Si0.5Ge0.5(100)-(2×1), with one H on each dimer atom, etch step (*Ge)(*Si)GeF2 + HF(g) → (*Si)GeF3 + *GeH (HF breaking the Ge-Ge back bond; once the site has reacted with 1 HF), at the Ge that starts bonded to F at 1.75, F at 1.77, Si at 2.39 and Ge at 2.43 Å, whose 2.43 Å bond breaks, 1.22 nm² cell by r2SCAN+rVV10 (remark: one random arrangement of the alloy) -> ZPE correction to the activation energy from the adsorbed state -0.15 eV, ΔE_ZPE of the transition state vs. separated reactants -0.08 eV, ZPE correction to E_ads (before reaction) 0.08 eV, vibrational zero-point correction to the product energy with respect to the infinitely separated reactants 0.01 eV
alpha-Al2O3 in R-3c, rhombohedral, La incorporated on the Al sublattice complexed with La incorporated on the Al sublattice, charge 0, atom: Al with 6 O at 1.83 to 2.12 Å, 4.7 Å from the defect by r2SCAN ΔSCF (remark: such values missed their lab check, which had only other elements) -> Al 2p core-level shift relative to the perfect crystal 0.27 eV, Al 2p initial-state CLS vs. defect-free bulk 0.28 eV, final-state term of the Al 2p CLS (referenced to the defect-free bulk) -0.01 eV
monoclinic HfO2 in P21/c, monoclinic, W incorporated on the Hf sublattice complexed with La incorporated on the Hf sublattice, charge -1, spin 1, about C1 symmetry, nucleus: O with 1 W at 2.00 Å, 1 Hf at 2.03 Å and 1 La at 2.41 Å, 2.0 Å from the atom with the most spin by PBEsol on HSE06 geometries -> isotropic part of the ¹⁷O hyperfine tensor 1.33 MHz, uniaxial hyperfine constant b of the oxygen-17 nucleus (A∥ = a + 2b) -2.52 MHz, ¹⁷O quadrupolar coupling constant CQ -2.68 MHz, site spin magnetisation (Voronoi-cell integration) 0.071 electrons
tetragonal P42/nmc Hf0.5Zr0.5O2 co-doped with La on 6.25% of cation sites and Cl on 3.12% of anion sites, σ = 0, single SQS configuration, Hf15Zr15La2O62Cl2 by r2SCAN+rVV10 (remark: not checked against measurements; the tetragonal cell is distorted, and is tetragonal only on average) -> average high-frequency dielectric constant ε∞ 4.89
hexagonal La2O3, O self-interstitial complexed with the O self-interstitial, charge -2, at a 6-fold site of O, C1 symmetry, local vibrational mode: the 3rd highest of 6 by r²SCAN (remark: its lab check passed, but had no case like this; may lie within the host's longitudinal optical band) -> harmonic vibrational wavenumber 582 cm^-1, ω_harm (70-site cell, 1 k-point) 592 cm^-1, harmonic frequency with ¹⁸O replacing ¹⁶O at both O sites of the defect 578 cm^-1
unmodified TiN (100) surface, ordered monolayer of the alcohol C18H38O (R-OH → RO* + ½ H2, R = octadecyl) by optB88-vdW on rev-vdW-DF2 geometries (remark: this kind of calculation missed its lab check) -> most stable coverage by energy per molecule (among 3.2, 3.74 and 4.48) 4.48 molecules/nm²
rock salt AlN with Be on 16.7% of the cation sites and Si on 16.7% of the cation sites, stress-free, one quasi-random Al32Be8Si8N48 cell by GGA-PBEsol (remark: the same calculation in r2SCAN+rVV10 missed its lab check) -> E − Ewz 354.1 meV per formula unit
the reaction SiCl4* → SiCl3* + Cl* on Si-terminated tetragonal WSi2(112) precovered with 6.4 Br per nm², 1.24 nm² cell by optB88-vdW//rev-vdW-DF2 (remark: the same calculation in rev-vdW-DF2 missed its lab check on clean surfaces' barriers; the layer has a lower arrangement that the search missed; the surface itself rearranges; counts from the reactant's rearranged layer; the top may be too high, as its layer is in a higher form than the reactant's; the clean surface's value is doubtful; it binds differently on the clean surface) -> transition-state destabilisation relative to the clean surface, both energies referenced to the gas (positive = less stable) 1.52 eV